DFT results

## gaseous W(CO)(PH3), name: carbonyl(phosphine)tungsten
PBE0-D3(BJ)//ωB97X-D3(BJ) results
E_elec(S = 2) − E_elec(S = 1): 0.20 eV

## non-crystalline InGaZnO4, Zn atom (bonded to 4 O; 2.55 Å from the defect) at an O vacancy (charge +2; the missing O was bonded to 2 In and 2 Zn; nearest metals Zn at 2.2 Å, In at 2.3 Å, In at 2.4 Å, Zn at 2.5 Å and Zn at 3.4 Å)
HSE06 on r2SCAN geometries results
remark: such values missed their lab check; a learned potential made the glass
⁶⁷Zn quadrupolar coupling constant C_Q: 28.4 MHz

## pristine NiSi(010) in the Pnma setting with b as the smallest lattice parameter, surface Si atom (bonded to 4 Ni and Si, and to B of the adsorbate; 0.1 Å above the adsorbate-free surface's top heavy atom) beside reacted BCl3 (split into BCl2 (on Ni and Si) and Cl (on Si)), coverage 0.89 × 10¹⁴ cm⁻²
r2SCAN+rVV10 results
remark: the thin slab distorts; the surface is metastable, as it has a lower form; other products may be lower
Si-Ni bond length (min): 2.30 angstrom
longest Si-Ni bond distance: 2.42 angstrom
bond distance R(Si–Si): 2.49 angstrom
Si–B(ads) bond length: 2.12 angstrom

## amorphous HfO2 surface of 6.7 OH/nm² carrying the O-MoO2Cl* product of the MoO2Cl2 step O-H* + MoO2Cl2 → O-MoO2Cl* + HCl, reaction MoO2Cl* + H2 → MoHO2* + HCl, in-plane cell area 1.19 nm²
r2SCAN+rVV10 results
remark: not checked against measurements; one patch of a glass that a learned potential made; the gaseous product is hardly bound there
ΔEr for forming the adsorbed products from the non-interacting reactants: 1.32 eV

## Cu2Al3 (space group P-3m1), single-crystalline, specularity parameter p = 0, average over crystal orientations
PBEsol + a Boltzmann size-effect model results
remark: not checked against measurements; its bulk resistivity comes from a calculation that missed its lab check
thin-film resistivity at 295 K and 5 nm thickness: 19.5 μΩ-cm
thin-film resistivity at 295 K and 10 nm thickness: 13.8 μΩ-cm
thin-film resistivity at 295 K and 20 nm thickness: 10.6 μΩ-cm
thin-film resistivity at 295 K and 50 nm thickness: 8.54 μΩ-cm

## the aqueous cleavage of the Si-N bond of Si(NHSiH3)2(OH)-NHSiH3 (a cluster model of silicon nitride) by H2PO4⁻, 3 further explicit waters, etchant at 1 mol/L, an alternative to the lowest path found, associative path
ωB97M-V/SMD//B3LYP-D4 results
remark: this method missed its lab check; ωB97M-V's Si-N barriers are far below those from measured etch rates
Gibbs free energy barrier at 25 °C (largest rise from the reactants or any preceding minimum): 58.8 kJ mol⁻¹

## the gas-phase dissociation Htriaz⁺ (rearranged) → (CH3)2CHNHNNC(CH3)2⁺ + H, parent molecule: 1,3-diisopropyltriazene
ωB97M-V//ωB97X-D3(BJ) results
remark: not checked against measurements; the ion is at best metastable
ΔE_diss(0 K): 1.86 eV

## ZB Al0.83Sc0.17N containing 2.08% indium (cation basis), zero pressure, one Al39Sc8InN48 SQS
DFT (LDA) results
remark: not checked against measurements
total energy relative to the wurtzite structure: 66.9 meV per formula unit

## Mn in fcc Ir (at the Σ7 (321)[-111] STGB), substituted for Ir, areal solute concentration 1.21 atoms/nm²
DFT-PBEsol results
magnetic moment at the Mn solute site: 2.75 μB

## gas-phase dissociation W(O)Me2 → W(O)Me + CH3
PBE0-D3(BJ)//ωB97X-D3(BJ) results
remark: not checked against measurements; a ground state's spin is unsure
D_0: 3.25 eV

## fluorine interstitial (F_i) in amorphous In-Zn oxide with In:Zn = 5:1, fluoride site at q = -1, bond lengths F–In 2.17 Å, F–Zn 2.27 and 2.35 Å, Fermi level at the CBM, relative to ½F2
DD-PBE0 results
remark: a learned potential made the glass; not checked against measurements; one site in one model
energy of formation for charge state -1: -2.66 eV

## the reaction SiCl3OC(CH3)(CHC(CH3)(O))* → acac* + SiCl3* on Si-terminated NiSi2(111), acac: acetylacetonate
RPBE//rev-vdW-DF2 results
remark: a lower, chelated state may have been missed; only an estimate, as no saddle converged
energy barrier for the surface reaction from the adsorbed initial state: 1.36 eV

## reaction CH3CHCHC* → CH2CHCHC* + H* on Ru/Si-terminated CsCl-type RuSi(110)
optB88-vdW//rev-vdW-DF2 results
remark: the same calculation in rev-vdW-DF2 missed its lab check
energy barrier for the surface reaction from the adsorbed initial state: 1.01 eV

## amorphous multicomponent oxide with In, Ga and Zn cations in a mole ratio of 2:2:1, Ga atom (bonded to 4 O; 3.41 Å from the defect) at interstitial H (charge +1; as a hydroxyl; nearest metals Ga at 2.4 Å, Zn at 2.5 Å, Ga at 2.5 Å, Ga at 2.8 Å and In at 2.9 Å)
DFT-r2SCAN results
remark: not checked against measurements; a learned potential made the glass; includes a lasting rearrangement of the glass; without the cell's charged background, about 0.2 eV higher per unit of positive charge; with the core hole its sign may differ
initial-state contribution to the Ga 1s binding energy shift from the average over Ga atoms in the defect-free film: -0.18 eV
change in the atom's initial-state Ga 1s binding energy on introducing the defect: -0.03 eV

## elementary step cyclo[C(O)CH2CHCHCHCHCH2CH]* → cyclo[C(O)CH2CHCHCHCHCHCH]* + H* on the Cu(111) surface
RPBE//rev-vdW-DF2 results
energy barrier for the surface reaction from the adsorbed initial state: 1.01 eV

## OH adsorbed on Al-terminated θ-CuAl2(001) precovered with 13.7 O per nm², 1.46 nm² cell
r2SCAN+rVV10//rev-vdW-DF2 results
remark: the same calculation in rev-vdW-DF2 missed its lab check on clean surfaces; the surface itself rearranges; the layer rearranges into a lower form than its reference; the layer has a lower arrangement that the search missed; may include a further rebuilding of the surface
formation energy relative to H2O(g) and H2(g): -2.29 eV
coverage-induced change in adsorption energy from the clean surface (positive if weaker): -0.55 eV

## gas-phase dissociative electron attachment e⁻ + SiMe3(nPr) → SiMe2(nPr)⁻ + CH3
B2GP-PLYP-D3(BJ)//ωB97X-D3(BJ) results
remark: not checked against measurements
minimum energy thermochemically required for the reaction at 0 K: 3.00 eV

## low quartz (SiO2), Pt in an interstitial position, μ_tot(q = -1) = 1 μB, μ_tot(q = -2) = 0 μB, q = -1 in a metastable atomic configuration
DFT-r2SCAN results
remark: one charge is never the lowest (negative U); such energies were too low in their lab check
vertical luminescence energy for conduction-band electron capture, initial defect charge -1: 2.01 eV
vertical absorption energy for exciting an electron from the defect at charge -2 to the conduction band: 3.95 eV
vertical emission energy for radiative hole capture at charge state -2: 2.65 eV
optical ionization energy (vertical) for hole detrapping from charge -1: 4.60 eV

## hydrogen interstitial (H_i) in amorphous Ga-Zn oxide with Ga:Zn = 5:1, charge +1, H bonded to an O whose Ga neighbours lie at 1.83 and 2.06 Å, next O at 2.08 Å from the H
DFT-r2SCAN results
remark: a learned potential made the glass; this method's wavenumbers just missed their lab check
harmonic ν(O-H): 3596 cm-1
O-H bond length: 0.973 angstrom
q_Bader(H): 0.61 e

## hexagonal La2O3, H in an interstitial position, net spin moment: 0 μB for charge +1, 1 μB for charge 0
DD-r2SCAN results
remark: one charge is never the lowest (negative U); from an extrapolated curve; such barriers missed their lab check, and real ones can be far lower
classical thermal barrier for electron capture from the 1D configuration-coordinate model, starting charge state +1: 0.01 eV
Marcus barrier for conduction-band electron capture by the +1 charge state: 0.02 eV

## zero-bias junction of w-Zn0.67Mg0.33O(0001) with Ti-terminated TiN(111) on both sides, 8 cation monolayers, zigzag-chain minority-cation order, rs-TiN epitaxially strained to the film, single-domain state
r2SCAN+rVV10 results
remark: this method missed its lab check; the electrode is strained by up to 6.1%; an interface reacted; carriers spilled into the film in r2SCAN+rVV10, so barriers and fields reflect a pinned band edge, not the interface; includes any change in the interface's bonding
Φn(P away from electrode) − Φn(P toward electrode): -1.61 eV
switching-induced shift of the electron injection barrier, extrapolated to a thick film (P away from minus toward the electrode): -1.48 eV
λ_eff of the electrode/film interface: -0.079 angstrom

## monoclinic As2Se3, Si incorporated on the Se sublattice, 4e site, 2-fold As coordination, ⟨d⟩ = 2.43 Å
DFT-HSE06 results
r_min(Si–Se), charge state q = -1: 2.39 angstrom
Si off-site displacement, q = -1: 0.21 angstrom
r_min(Si–As), charge state q = -2: 2.39 angstrom
Si off-site displacement, q = -2: 0.68 angstrom

## Sr + Y system (two neutral atoms in free space), most stable electronic state found within the spin-unrestricted approach
scalar-relativistic r2SCAN results
number of excess majority-spin electrons at a distance of 1.3 Å: 3
number of excess majority-spin electrons at a distance of 1.4 Å: 3
number of excess majority-spin electrons at a distance of 1.5 Å: 3
number of excess majority-spin electrons at a distance of 1.6 Å: 3
number of excess majority-spin electrons at a distance of 1.8 Å: 3
number of excess majority-spin electrons at a distance of 2 Å: 3

## Al-doped polar orthorhombic HfO2 (Pca2₁) with Al on 6.25% of cation sites and charge-compensating vacancies on 1.56% of O sites, 0% biaxially strained (111) film, disorder represented by a single Hf30Al2O63 SQS, concerted polarization flip, polar and spacer layers exchanging roles
HSE06 on r2SCAN+rVV10 geometries results
remark: not checked against measurements; may be too low, as this method's own top may lie elsewhere; another path to the same state is lower
polarization switching barrier: 33.6 meV per formula unit

## wurtzite AlN, Cl in an interstitial position, in the q = +1 charge state
PBEsol (partly with r2SCAN force constants) + T-matrix results
remark: not checked against measurements; the defect's scattering is probably a little low; a weak resonance can come from the cell's size
resonant frequency of phonon–defect scattering: 3.9 THz

## Si(001)-(2×1) with all other surface sites capped by H, reaction NH3(g) → NH2* + H* (dissociative adsorption) at the two atoms of one dimer (bare Ge and bare Ge), in-plane supercell area 2.36 nm²
transition-state theory on ωB97M-V//r2SCAN+rVV10 with a CCSD(T) cluster correction results
remark: r2SCAN+rVV10 missed its lab check on barriers
log rate (base 10, s⁻¹ per free site) with the gas at 1 Torr as the initial state, at 400 °C: 1.4
log rate (base 10, s⁻¹ per free site) with the gas at 1 Torr as the initial state, at 600 °C: 1.7
log rate (base 10, s⁻¹ per free site) with the gas at 1 Torr as the initial state, at 800 °C: 1.9
log rate (base 10, s⁻¹ per free site) with the gas at 1 Torr as the initial state, at 1000 °C: 2.0
base-10 logarithm of the rate constant (s⁻¹) at 400 °C, with the adsorbed state as the initial state: 3.5
base-10 logarithm of the rate constant (s⁻¹) at 600 °C, with the adsorbed state as the initial state: 5.5

## Rb + Lu system (two neutral atoms in free space), lowest electronic state found, classical scattering, repulsive part of the potential, vs. center-of-mass energy
scalar-relativistic CCSD(T) results
remark: not checked against measurements
diffusion cross section at 100 eV: 5.18 Å²
diffusion cross section at 300 eV: 3.20 Å²
diffusion cross section at 1000 eV: 1.78 Å²
diffusion cross section at 3000 eV: 0.989 Å²

## hcp Ru(0001)/CsCl-type ScAl(110) interface, stacking from bottom to top, 10:4 coincidence cell, strain ≤ 0.9%, close-packed rows rotated by 6° from one crystal to the next
PBEsol + Landauer transport results
remark: the same calculation in r2SCAN missed its lab check on sharp joins of pure metals; an idealized interface
specific resistance: 2.73 fΩ m²
average electron reflection coefficient, incident from the bottom Ru: 86.1 %
mean interface reflection probability for electrons from the upper ScAl: 40.1 %
area-normalised Landauer conductance, G/A: 0.2311 ×10¹⁵ S/m²

## polar orthorhombic (Pca21) ZrO2 with Y on 12.5% of the cation sites, Ge on 6.25% of the cation sites and compensating vacancies on 3.12% of the O sites, stress-free, one quasi-random Zr26Y4Ge2O62 cell, single domain, axis 1 the long one and 3 along the polarization as counted from fluorite
DFT-PBEsol results
remark: not checked against measurements
C11: 293 GPa
C22: 351 GPa
C33: 338 GPa
C23: 116 GPa
C13: 97 GPa
C12: 120 GPa

## WC (space group P-6m2), free-standing 0.87 nm diameter [0001] nanowire, 16 atoms per repeat, as W8C8
DFT-r2SCAN results
broken-bond fraction of the ideal bulk-truncated structure (bulk bonds ≤ 2.64 Å): 21 %
fraction of undercoordinated atoms in the ideal bulk-cut structure: 62 %

## the reaction CH3C* + O* → CH2C* + OH* on Mo(321)
harmonic transition-state theory on rev-vdW-DF2 results
remark: this method missed its lab check on barriers
log10 of the forward reaction rate per site in s⁻¹ at unit coverages and 200 °C: 1.2
log10 of the forward reaction rate per site in s⁻¹ at unit coverages and 300 °C: 3.2
log10 of the forward reaction rate per site in s⁻¹ at unit coverages and 400 °C: 4.7
base-10 logarithm of the per-site reverse rate constant in s⁻¹ at 300 °C and unit coverages: 4.8

## aqueous half-reaction [Cu(C10H12N2O8)]²⁻ + H2O + e⁻ ⇌ [Cu(C10H12N2O8)(H2O)]³⁻, ligand, in any protonation state: ethylenediaminetetraacetate
PBE0-D3(BJ)/SMD//B3LYP-D4 with 12 explicit outer waters results
remark: the method's mean absolute error on like measurements is 0.19 V
standard potential E° vs. SHE: -0.57 V